r2SCAN+rVV10 run on amorphous SrTiO3, reaction Ti-O + H2O → Ti-OH + H-O of one molecule with one Ti-O bond, at one 1.87 Å bond picked as typical, with the attacked Ti bonded to 4 O, and the leaving O to 2 Ti and 2 Sr at angles of 89°, 91° and 136° to the bond, with the molecule beside it, before it reacts (remark: a learned potential made the glass; other bonds change too) finished: net charge on the attacked Ti by Bader partitioning = 2.14 e, Bader charge on the leaving O atom = -1.30 e, Bader charge of the oxygen from the molecule = -1.38 e, Bader charge of the transferred hydrogen = 0.63 e
PBEsol run on monoclinic Ga2O3, boron interstitial migration, path: the lowest for long-range travel along one line, charge +3 (remark: a rival form or path lies close; not checked against measurements) finished: migration volume (positive if pressure raises the barrier) = 0.8 Å3, rate of change of the diffusion barrier with equibiaxial tensile strain in the (001) plane = -91 meV/%, change in migration barrier per unit tensile strain, uniaxial stress along [100] = -54 meV/%